Crystal, Method, Remark, Result
the gas-phase dissociation TiCl2I⁻ → TiClI⁻ + Cl, ωB97M-V//ωB97X-D3(BJ), not checked against measurements; a ground state's spin is unsure, dissociation energy at 0 K 5.28 eV
Nb–O bond in gas-phase NbO, PBE0-D3(BJ)//ωB97X-D3(BJ), not checked against measurements, bond dissociation energy at 0 K 7.33 eV